Computed values

Within r²SCAN+rVV10, the Cl_{Mg} defect in MgC2 in P42/mnm, no. 136 (1 out of 16) is found to have a computed maximum bandgap in the neighbourhood of the Fermi energy of 1.552 eV and a computed electronic gap between occupied and empty levels of 0.606 eV.

Within GW (G₀W₀@HSE06), the Na_{Ag} defect in Ag2HgGeSe2Te2 in C2, no. 5 (1 out of 8) is found to have a computed maximum bandgap in the neighbourhood of the Fermi energy of 0.539 eV and a computed electronic gap between occupied and empty levels of 0.539 eV.

Within DFT-HSE06, a neutral Mo-on-Te antisite (site 5 of 6) in WMo3Se2Te6 in Cm (24-atom cell) is found to have a computed maximum bandgap in the neighbourhood of the Fermi energy of 0.462 eV and a computed electronic gap between occupied and empty levels of 0.000 eV.

Within DFT-r2SCAN, K2AuAgO4 in Pm, no. 6 is found to have a computed maximum bandgap in the neighbourhood of the Fermi energy of 1.030 eV and a computed electronic gap between occupied and empty levels of 1.030 eV.